Simulation summary

* w-aluminum nitride, Ge–O defect pair (Ge_Al–O_N), charge -1, spin 1/2, about C1 symmetry, nucleus: Al with 1 O at 1.84 Å and 3 N at 1.90 to 1.96 Å, 2.77 Å from the atom with the most spin: HSE06 (remark: this charge is never the stable one; the sign means little, as η is near 1) quadrupole coupling eQVzz/h of ²⁷Al -3.44 MHz, field-gradient asymmetry η 0.94